With r2SCAN+rVV10, we obtain for a supported Co_4 cluster on bare m-HfO₂(1̄11) (lowest form found, unreacted with the surface) (remark: this method missed its lab check; the reference is hcp Co, though this method puts fcc lower) a per-atom energy with the bulk metal as zero of 1.83 eV. With ωB97M-V//PBE0-D3(BJ), we obtain for the gas-phase reaction CrO2Cl2 + NH3 → CrO2Cl(NH2) + HCl (remark: not checked against measurements; the barrier from the reactants' complex may be much higher) a Δ‡H (one step, 298 K, from separated reactants) of 76.3 kJ/mol, a single-step Gibbs energy of the transition state relative to separated reactants at 298 K and 1 bar of 118 kJ/mol, a single-step Gibbs energy of the transition state relative to separated reactants at 500 K and 1 bar of 147 kJ/mol and a single-step Gibbs energy of the transition state relative to separated reactants at 700 K and 1 bar of 176 kJ/mol. With B3LYP-D4/C-PCM, we obtain for the second transition state in the aqueous oxidation of the Si-H bond of SiH-H on an edge of a ten-atom cage cut from silicon and capped with H, as on a (100) face (a cluster model of silicon) by HO2⁻ (3 further explicit waters, etchant at 1 mol/L, multistep oxidation; at this point: H-O forms, Si-H breaks, O-O breaks and H transfer) a length of the Si–H bond to the leaving group of 1.623 Å and an unsigned wavenumber of the imaginary mode of 655 1/cm. Calculations on interstitial O₂ in a-InGaZnO₄ (cooling rate 3 K/ps) (at a site beside a void where it rests at charge 0 as a triplet O2 molecule, with O bonded to no metal, and O bonded to no metal, Fermi level at the conduction band minimum, against O2 gas) with r²SCAN (remark: a learned potential made the glass; not checked against measurements, and a related check on crystals missed; without dispersion; one site in one model) yield a defect formation energy E^f[X^q] for q = 0 of 0.45 eV, a defect formation energy E^f[X^q] for q = -1 of 0.09 eV and a defect formation energy E^f[X^q] for q = -2 of -0.10 eV.